First-principles data

Crystal & System & Theory & Remark & Isotropic hyperfine parameter a for In-115 [MHz] & Smallest-magnitude eigenvalue of the In-115 hyperfine matrix [MHz] & ¹¹⁵In hyperfine interaction along the principal axis of second-strongest coupling [MHz] & Principal hyperfine parameter A_ii of ¹¹⁵In (largest in magnitude) [MHz] \\
\hline
amorphous InGaZnO₄ with a low mass density of 5.53 g cm⁻³ & In atom (neighbours O at 2.07, 2.17, 2.20, 2.24 and 2.32 Å; nearest metal Ga at 3.09 Å; 2.11 Å from the defect) at an O vacancy (charge +1; the missing O was bonded to 2 In and 2 Ga; nearest metals Ga at 1.9 Å, In at 2.1 Å, Ga at 2.5 Å, In at 2.6 Å and Ga at 3.4 Å) & DFT (r2SCAN) & not checked against measurements; a learned potential made the glass; this method's Ga and In couplings were 30 to 70% too small in two measured radicals; the isotropic part lacks core polarization; this form is never the stable one in HSE06 & 949 & 914 & 916 & 1016 \\